Computed values

Calculations on the reaction Y(acac)2* + F* + Hacac(g) → Y(acac)3* + HF(g) at the added Y atom (originally bonded to 6 F) on YF₃(010) with one added YF₃ unit (1.66 nm² cell) with ωB97M-V//r2SCAN+rVV10 (remark: not checked against measurements) yield a reaction energy of the ligand's uptake of -0.01 eV.
Calculations on the reaction Hf(OiPr)2* + F* + iPrOH(g) → Hf(OiPr)3* + HF(g) at a top Hf atom (originally bonded to 6 F; already out on the surface, 6.3 Å from its lattice site) on surface-fluorinated monoclinic HfO₂(1̄11) (F coverage: 18.3 atoms/nm²) (in a rebuilt form of the surface, 1.31 nm² cell) with ωB97M-V//r2SCAN+rVV10 (remark: not checked against measurements; includes a rearrangement of the surface; the surface has many rebuilt forms, and lower ones may exist; the surface is metastable, as it has a lower form) yield a reaction energy of the ligand's uptake of 0.01 eV.
With r2SCAN+rVV10, we obtain for the reaction AlCl3(py)* + pyridine(g) → AlCl3(py)2* (py = pyridine) at a top Al atom (originally bonded to 3 O) on bare amorphous Al2O3 (1.11 nm² cell) (remark: not checked against measurements; a state may be metastable; crowded by its periodic images; one patch of a glass that a learned potential made) a reaction energy of the ligand's uptake of -0.59 eV.
With RPBE//r2SCAN+rVV10, we obtain for the reaction Sn(tfac)3* + F* + Htfac(g) → Sn(tfac)4* + HF(g) (tfac = trifluoroacetylacetonate) at a top Sn atom (originally bonded to 6 F) on SnF₄ (001) (1.65 nm² cell) (remark: not checked against measurements; a state is an ion pair, not a neutral adsorbed molecule; a state may be metastable; crowded by its periodic images) a reaction energy of the ligand's uptake of 0.31 eV.
Calculations on the reaction Ga* + Cl* + CH3SH(g) → Ga(SCH3)* + HCl(g) at a top Ga atom (originally bonded to 3 N and 2 Cl) on GaN(0001), with three Cl for every four top Ga atoms (1.05 nm² cell) with rev-vdW-DF2//r2SCAN+rVV10 (remark: not checked against measurements; the polar slab has an unscreened field) yield a reaction energy of the ligand's uptake of -0.12 eV.
With r2SCAN+rVV10, we obtain for the reaction Cu* + Cl* + CH3OH(g) → Cu(OCH3)* + HCl(g) at a top Cu atom (originally bonded to 3 Cl) on CuCl (110) (1.60 nm² cell) (remark: not checked against measurements; the whole slab distorted, so it may not be the real surface) a reaction energy of the ligand's uptake of 0.92 eV.
Calculations on the reaction Zr(CF3COO)3* + F* + CF3COOH(g) → Zr(CF3COO)4* + HF(g) at the added Zr atom (originally bonded to 6 F) on β-ZrF4(100) with one added ZrF4 unit (1.54 nm² cell) with ωB97M-V//r2SCAN+rVV10 (remark: not checked against measurements; a state may be metastable) yield a reaction energy of the ligand's uptake of 0.16 eV.
Calculations on the reaction Ge(hfac)* + Hhfac(g) → Ge(hfac)2* + H* (on O) at a top Ge atom (originally bonded to 5 O) on bare rutile GeO2(110) (1.43 nm² cell) with r2SCAN+rVV10 (remark: not checked against measurements; a state may be metastable; sensitive to the slab's thickness) yield a reaction energy of the ligand's uptake of 0.33 eV.
Calculations on the reaction Ga(NMe2)* + F* + HNMe2(g) → Ga(NMe2)2* + HF(g) at the added Ga atom (originally bonded to 6 F) on GaF₃(011̄2) with one added GaF₃ unit (2.01 nm² cell) with HSE06-D3(BJ)//r2SCAN+rVV10 (remark: not checked against measurements; a state may be metastable) yield a reaction energy of the ligand's uptake of -0.31 eV.
With r2SCAN+rVV10, we obtain for the reaction Cu(SCH3)* + Cl* + CH3SH(g) → Cu(SCH3)2* + HCl(g) at a top Cu atom (originally bonded to 4 Cl) on CuCl2(001) (1.67 nm² cell) (remark: not checked against measurements; a lower magnetic state may exist) a reaction energy of the ligand's uptake of -0.22 eV.
With rev-vdW-DF2//r2SCAN+rVV10, we obtain for the reaction AlCl* + F* + HCl(g) → AlCl2* + HF(g) at a top Al atom (originally bonded to 6 F) on α-AlF3(01-12) at its sixfold site (1.92 nm² cell) (remark: not checked against measurements; a state may be metastable) a reaction energy of the ligand's uptake of 0.87 eV.
With RPBE//r2SCAN+rVV10, we obtain for the reaction Mn* + THF(g) → Mn(THF)* at a top Mn atom (originally bonded to 5 Cl) on MnCl₂ (101̄4) (1.58 nm² cell) (remark: not checked against measurements) a reaction energy of the ligand's uptake of -0.32 eV.
With ωB97M-V//r2SCAN+rVV10, we obtain for the reaction Hf(OCH3)3* + F* + CH3OH(g) → Hf(OCH3)4* + HF(g) at the added Hf atom (originally bonded to 6 F) on HfF₄(100) with one added HfF₄ unit (1.52 nm² cell) (remark: not checked against measurements) a reaction energy of the ligand's uptake of 0.28 eV.
Calculations on the reaction Hf(OiPr)2* + Cl* + iPrOH(g) → Hf(OiPr)3* + HCl(g) at a top Hf atom (originally bonded to 4 O and 3 Cl) on chlorinated monoclinic HfO2(-111), with 9.2 Cl per nm² (1.31 nm² cell) with RPBE//r2SCAN+rVV10 (remark: not checked against measurements; includes the strain of a crowded layer; may include a rearrangement of the surface) yield a reaction energy of the ligand's uptake of 0.71 eV.